Computed values

gallium monosulfide (GaS), freestanding sheet, bilayer, 180° twist, S on top of Ga; r2SCAN+D3(BJ); bilayer binding energy: 0.262 J m⁻²
moly disulfide (MoS2), freestanding sheet, two monolayers in the same orientation, sulfur above sulfur; LDA; bilayer binding energy: 0.177 J m⁻²
MoSSe, freestanding sheet, parallel-stacked bilayer with Se in the hollow position; PBE+D3(BJ); bilayer binding energy: 0.530 J m⁻²
SnSb2Se2Te2, freestanding sheet, two monolayers in the same orientation, tellurium above tellurium; PBE+D3(BJ); bilayer binding energy: 0.258 J m⁻²
SnBiSbS4, freestanding sheet, two monolayers in the same orientation, sulfur above sulfur; LDA; bilayer binding energy: 0.120 J m⁻²
SnSe2, sheet, two layers, parallel, Se over Sn; PBE+D3(BJ); bilayer binding energy: 0.300 J m⁻²
PtSSe, freestanding sheet, two monolayers in the same orientation, selenium above selenium; PBE+D3(BJ); bilayer binding energy: 0.555 J m⁻²
Zn2PI, freestanding sheet, two monolayers in the same orientation, iodine above iodine; PBE+D3; bilayer binding energy: 0.294 J m⁻²
ZrSSe, freestanding sheet, bilayer, 180° twist, S on top of Zr; PET-MAD-S 1.6+D3(BJ) (machine-learned potential); bilayer binding energy: 0.327 J m⁻²
InGaSSe, sheet, two layers, parallel, Se over S; PBEsol+D3; bilayer binding energy: 0.189 J m⁻²
In2SeS, sheet, two layers, parallel, Se over a hollow; PET-MAD-S 1.6+D3(BJ) (machine-learned potential); bilayer binding energy: 0.296 J m⁻²
dithallium oxide (Tl2O), freestanding sheet, two monolayers in the same orientation, thallium above thallium; PBEsol+D3(BJ); bilayer binding energy: 0.478 J m⁻²